formula  symmetry  case  method  remark  result
H interstitial in an amorphous In-Ga mixed oxide (In:Ga = 1:1 by moles of metal)  -  180-atom sample no. 8  HSE06 + transition-state theory with r2SCAN prefactors  a learned potential made the glass; the activation energy is too high, to judge by measurements  activation energy of the defect diffusion coefficient, charge +1, 100–400 °C 1.55 eV; log D0 (base 10, D0 in cm²/s) from the Arrhenius relation D = D0 exp(-Ea/kT), q = +1, 100 to 400 °C -0.5
copper dialuminide (CuAl2)  No. 140  vacancy-assisted Cr migration, on Al's site, paired with a vacancy of Al  r2SCAN  -  Bader charge on Cr in the most stable configuration 0.61 e; local magnetic moment on Cr in the most stable configuration 3.65 μ_B; relaxation volume in the lowest-energy state -7.9 Å³; minimum Cr-Al distance in the ground state 2.82 angstrom; minimum Cr-Cu distance in the ground state 2.95 angstrom
polar orthorhombic (Pca21) ZrO2 with In on 12.5% of the cation sites and Ta on 12.5% of the cation sites  -  stress-free, one quasi-random Zr24In4Ta4O64 cell  HSE06 on r2SCAN+rVV10 geometries  not checked against measurements  calculated E_gap (counting any defect levels) 5.20 eV
B–Pd pair (neutral atoms, isolated)  -  lowest electronic state found, spin-unrestricted  scalar-relativistic r2SCAN  -  Nα − Nβ at R = 0.4 Å 1; Nα − Nβ at R = 0.45 Å 1; Nα − Nβ at R = 0.5 Å 1; Nα − Nβ at R = 0.6 Å 1; Nα − Nβ at R = 0.7 Å 1; Nα − Nβ at R = 0.8 Å 1
gaseous TiF(NH3)⁻  -  triplet, anion of: amminefluorotitanium  ωB97X-D3(BJ)  -  zero point energy (ZPE) 1.016 eV; minimum harmonic frequency ω_min 81 cm-1; highest harmonic frequency 3457 cm-1
Pca2₁ HfO2 with 3.12% Sc on cation sites and 1.56% F on anion sites  -  stress-free, one quasi-random Hf31ScO63F cell, single domain, axis 1 the long one and 3 along the polarization as counted from fluorite  r2SCAN  not checked against measurements  C44 96 GPa; C55 92 GPa; C66 134 GPa
β-Si3N4(0001) with surface group densities of 6.0 nm⁻² (OH) and 6.0 nm⁻² (NH)  -  reaction O-H* + Ru(EtCp)(dmpd) → O-Ru(dmpd)* + EtCpH (Ru(EtCp)(dmpd) = (2,4-dimethylpentadienyl)(ethylcyclopentadienyl)ruthenium), 1.50 nm² cell, gas at 10 Pa  transition-state theory on r2SCAN+rVV10  this method missed its lab check on sticking probabilities; the slab has a lower form; with estimated vibrations  lg(A/s⁻¹) for the forward reaction of the adsorbed reactant, T = 250 °C 12.6; log10 of the first-order rate constant for reaction of the adsorbed species, in s⁻¹, at 250 °C -3.8
amorphous oxide with a metal composition of In:Ga:Zn = 1:3:6  -  Zn atom (bonded to 4 O; 3.59 Å from the defect) at an O vacancy (charge 0; the missing O was bonded to 1 In, 2 Ga and 1 Zn; nearest metals Ga at 1.6 Å, Ga at 1.7 Å, Zn at 1.8 Å, In at 2.8 Å and Ga at 3.2 Å)  r2SCAN  such values missed their lab check; a learned potential made the glass  ⁶⁷Zn quadrupolar coupling constant C_Q 49.3 MHz; quadrupolar asymmetry parameter ηQ 0.30
V_Si on the Rh/Si-terminated (010) surface of MnP-type RhSi  -  ideal cut  PBEsol + transition-state theory with r2SCAN vibrations  the same calculation in r2SCAN missed its lab check on pure metals' adatoms; a lower path may exist  log10[Dd (cm²/s)] across [100] at T = 300 °C -13.7; log₁₀ δD (surface mass transport, cm³/s, 100 °C, across [100], stoichiometric) -39.3; log₁₀ δD (surface mass transport, cm³/s, 300 °C, across [100], stoichiometric) -28.6; log₁₀ δD (surface mass transport, cm³/s, 400 °C, across [100], stoichiometric) -25.6
pristine TiN(100)  -  HCOOH adsorbed, 1.16 nm² cell  transition-state theory on rev-vdW-DF2//r2SCAN+rVV10  not checked against measurements  kB T² d ln k_des/dT for molecular desorption at 250 °C 0.98 eV; log10 k_des (k_des in s⁻¹) for desorption of the intact molecule at 150 °C 5.4; log10 k_des (k_des in s⁻¹) for desorption of the intact molecule at 250 °C 7.7; log10 k_des (k_des in s⁻¹) for desorption of the intact molecule at 350 °C 9.2; log10 k_des (k_des in s⁻¹) for desorption of the intact molecule at 450 °C 10.3
amorphous Ga-Zn-O with Ga:Zn = 5:1  -  O atom (neighbours Ga at 1.84 Å (which has 3 O), Zn at 1.87 Å (4 O), Ga at 1.94 Å (5 O); 2.63 Å from the defect) at an O vacancy (charge +1; the missing O was bonded to 2 Ga and 1 Zn; nearest metals Ga at 1.6 Å, Zn at 2.0 Å, Ga at 2.5 Å, Ga at 2.8 Å and Ga at 3.2 Å)  LAK on r2SCAN geometries  a learned potential made the glass; this form is never the stable one in HSE06  s-projected atomic spin population (PAW sphere) 0.008 electrons; p contribution to the atom's net spin in its projector augmented-wave (PAW) sphere 0.049 electrons
the aqueous cleavage of the Si-O bond of Si(CH3)3-OSi(OH)3 (a cluster model of a silylated oxide or low-k film) by HF  -  3 further explicit waters, etchant at 1 mol/L, associative path  DLPNO-CCSD(T)/CBS//B3LYP-D4 plus ωB97M-V/SMD solvation  this method missed its lab check  Gibbs energy change ΔG for forming the prereaction complex from the separated reactants at 25 °C 23.3 kJ mol⁻¹; ΔG of the adduct intermediate with respect to the separate reactants at 25 °C 126.6 kJ mol⁻¹; relative Gibbs energy of the post-reaction complex (25 °C, separated reactants as zero) 13.9 kJ mol⁻¹
clean Cu(111) surface  -  I atom (bonded to 3 Cu of the surface) of reacted SiH2I2 (split into H2ISi (on Cu) and I (on Cu)), coverage 1.14 per nm²  r2SCAN on r2SCAN+rVV10 geometries  other products may be lower  Bader charge on I in the ground state -0.32 e; Bader charge of I with the core hole (hole charge included) 0.04 e; Bader electrons gained by the adsorbate upon core-hole creation (overestimates the charge transfer) 0.72
perovskite SrZrO3  -  stress-free, space group Pnma, pseudocubic axes a ≤ b ≤ c, single domain at 0 K and fixed strain  PBEsol  -  εs along a 39.5; static relative permittivity along the b axis 36.2; c-axis static κ 36.2
amorphous In-Ga-Zn oxide (In:Ga:Zn = 10:1:1)  -  O atom (neighbours Ga at 1.81 Å (which has 4 O), In at 2.18 Å (7 O), In at 2.21 Å (6 O), In at 2.63 Å (5 O); 2.59 Å from the defect) at interstitial H (charge -1; as H on metal; nearest metals In at 1.9 Å, In at 2.0 Å, Ga at 2.8 Å, Ga at 3.0 Å and In at 3.1 Å)  r2SCAN  not checked against measurements; a learned potential made the glass; usually not the lowest form at this charge; without the cell's charged background, about 0.2 eV higher per unit of positive charge; with the core hole its sign may differ  initial-state O 1s core-level shift (CLS) from the mean O binding energy in the defect-free film -0.07 eV; O 1s binding energy shift in the initial-state approximation, relative to the same atom without the defect -0.47 eV
the gas-phase dissociation C2F3I⁺ → C2F3⁺ + I  -  parent molecule: trifluoroiodoethylene  ωB97M-V//ωB97X-D3(BJ)  not checked against measurements; a ground state's spin is unsure  dissociation energy at 0 K 3.55 eV
the aqueous cleavage of the Si-O bond of Si(OH)3-OGa(OH)2(H2O) (a cluster model of a silicate of Ga) by OH⁻  -  3 further explicit waters, etchant at 1 mol/L, associative path  ωB97M-V/C-PCM//B3LYP-D4  this method missed its lab check; the change with temperature is unreliable; the metal has fewer neighbors than in many solids, so may react far more easily than its film; the metal may hold too few waters; forms with a further bridge, which can be much lower, were left out  per-bond log10 TST rate (rate in s⁻¹) for 1 M etchant at T = 80 °C -3.3
cyclo-C(CF3)CHC(CF3)OSiHO adsorbed on Rh(111)  -  -  rev-vdW-DF2  this method missed its lab check  formation energy referenced to gas-phase HF, CH4, H2O, SiH4 and H2 5.78 eV
bare W(110)  -  reaction C6H6N* + H2 → aniline + H* at a full inhibitor layer of aniline (bound by aniline → C6H6N* + ½ H2; 2.0 per nm²), 1.48 nm² cell, gas at 10 Pa  transition-state theory on rev-vdW-DF2//r2SCAN+rVV10  r2SCAN+rVV10 missed its lab check on layers' densities and losses; a barrierless path may exist; includes a rearrangement of the surface; the adsorbed molecule has a nearly broken bond; the saddle covers only part of the step  log₁₀ of the net reaction rate per surface site (s⁻¹) at 150 °C, side reactions ignored -18.2; log₁₀ of the net reaction rate per surface site (s⁻¹) at 250 °C, side reactions ignored -10.9; log₁₀ of the net reaction rate per surface site (s⁻¹) at 350 °C, side reactions ignored -7.0; log₁₀ of the net reaction rate per surface site (s⁻¹) at 450 °C, side reactions ignored -4.8
Al-terminated θ-CuAl2(110) / about 5 Å of melt-quenched TiN / Al-terminated θ-CuAl2(110) junction  -  the lowest in energy of 3 small samples, listed from the bottom up, close-packed rows parallel  r2SCAN  this method missed its lab check; a learned potential made the glass; the film has reacted with the leads  rigid-separation work at the weakest cleavage plane 2.52 J/m²; relaxed W_sep at the weakest rigid cut 2.42 J/m²; rigid work of separation (between the lower CuAl2 and the TiN) 2.89 J/m²; rigid work of separation (between the TiN and the upper CuAl2) 2.81 J/m²
the reaction O2* → 2 O* on Ir(111) precovered with 1.9 CH2CHCH2 per nm²  -  1.03 nm² cell  RPBE//rev-vdW-DF2  not checked against measurements  reaction energy relative to isolated adsorbed species, without coadsorbate interactions -2.01 eV
RuAl (CsCl prototype), Σ5 (210)[001] symmetric tilt GB, Si on Ru site  -  one solute atom per 1.19 nm²  RPBE  not checked against measurements  Rice-Wang strengthening energy per solute atom (positive = strengthening, negative = embrittling), solute in its most stable site on either fracture surface -0.86 eV
amorphous oxide with a metal composition of In:Ga:Zn = 5:1:6  -  O atom (neighbours Zn at 2.00 Å (which has 4 O), In at 2.11 Å (5 O), In at 2.17 Å (5 O), In at 2.26 Å (4 O); 2.55 Å from the defect) at an O vacancy holding one H (charge 0; as H on metal; the missing O was bonded to 2 In and 2 Zn; nearest metals In at 1.8 Å, In at 2.0 Å, In at 2.5 Å, Zn at 2.5 Å and Zn at 2.8 Å)  LAK on r2SCAN geometries  a learned potential made the glass; it may ionize in a larger cell; this form is never the stable one in HSE06  s-projected atomic spin population (PAW sphere) 0.005 electrons; p contribution to the atom's net spin in its projector augmented-wave (PAW) sphere 0.046 electrons
amorphous oxide with a metal composition of In:Ga:Zn = 1:2:1  -  O atom (bonded to 2 Ga and 2 Zn at 1.87 to 2.17 Å), defect-free, quenched sample 2  r2SCAN with semicore states  such values missed their lab check; a learned potential made the glass  ¹⁷O NMR quadrupolar coupling parameter C_Q 3.10 MHz
3C-SiC  F-43m  Nb on C's site, charge +3, Nb relaxed off the site, like an interstitial beside a vacancy, no free-carrier scattering, 1e20 defects/cm³  r2SCAN + T-matrix and Boltzmann transport  this method missed its lab check on dopants that give free carriers; the defect's scattering is probably a little low  mean phonon-defect scattering rate τ⁻¹ at a frequency of 2 THz 1.3 ns⁻¹; mean phonon-defect scattering rate τ⁻¹ at a frequency of 3 THz 10 ns⁻¹; mean phonon-defect scattering rate τ⁻¹ at a frequency of 4 THz 89 ns⁻¹; mean phonon-defect scattering rate τ⁻¹ at a frequency of 6 THz 420 ns⁻¹; mean phonon-defect scattering rate τ⁻¹ at a frequency of 8 THz 230 ns⁻¹; mean phonon-defect scattering rate τ⁻¹ at a frequency of 12 THz 210 ns⁻¹
amorphous InGaZnO4 (cooled at 270 K/ps)  -  O atom (bonded to 2 In and 2 Ga; 2.81 Å from the defect) at interstitial H (charge +1; as a hydroxyl; nearest metals Zn at 2.5 Å, In at 2.8 Å, In at 2.8 Å, Ga at 3.0 Å and In at 3.1 Å)  LAK on r2SCAN geometries  such values missed their lab check; a learned potential made the glass  ¹⁷O NMR quadrupolar coupling parameter C_Q 3.05 MHz
polar orthorhombic (Pca21) Hf0.25Zr0.75O2 with uncompensated vacancies on 4.69% of the O sites  -  stress-free, one quasi-random Zr24Hf8O61 cell, single domain, axis 1 the long one and 3 along the polarization as counted from fluorite  LDA  not checked against measurements  C11 390 GPa; C22 369 GPa; C33 310 GPa; C23 120 GPa; C13 124 GPa; C12 167 GPa
adsorbed MoO2F2 on Mo(110)  -  -  r2SCAN+rVV10//rev-vdW-DF2  the same calculation in rev-vdW-DF2 missed its lab check on binding energies  G_ads (harmonic), 10 Pa, 200 °C -3.17 eV; G_ads (harmonic), 10 Pa, 300 °C -2.89 eV; G_ads (harmonic), 10 Pa, 400 °C -2.62 eV
ceria (CeO2)  Fm-3m  interstitial N  HSE06  -  dNN(N–O) at q = +3 1.26 angstrom; dNN(N–O) at q = +2 1.34 angstrom; dNN(N–O) at q = +1 1.42 angstrom; dNN(N–O) at q = -1 1.37 angstrom
amorphous SiO2 with 4.1 OH per 100 Å² of surface  -  reaction OH* + Si(nBu)(OH)3 → C4H11O3Si* + H2O (Si(nBu)(OH)3 = butyltrihydroxysilane), 1.45 nm² cell  ωB97M-V//r2SCAN+rVV10  r2SCAN+rVV10 missed its lab check on barriers; one patch of a glass that a learned potential made; the reference surface relaxed to a lower form; the slab has a lower form  apparent activation energy relative to the separated reactants 0.16 eV
bare Ru(0001)  -  ordered monolayer of the phosphonic acid C10H6F17O3P (R-PO(OH)2 → RPO3* + H2, R = 1H,1H,2H,2H-perfluorodecyl), 2.65 molecules per nm², 1 per cell  optB88-vdW on rev-vdW-DF2 geometries  not checked against measurements; noisy by about 0.05 eV  bare-surface work function Φ0 5.33 eV
bcc Mo(110)–hcp Ti(0001)–bcc Mo(110) double-interface system (Ti thickness: 2 atomic layers)  -  listed from the bottom up, matched at 15:14:15 surface cells, strained by up to 0.9%, close-packed rows parallel  r2SCAN  an idealized interface; a layer is distorted or partly rebuilt  interlayer spacing at the bottom Mo/Ti interface 2.24 angstrom; shortest distance from atoms of the lower Mo slab to atoms of the Ti layer 2.63 angstrom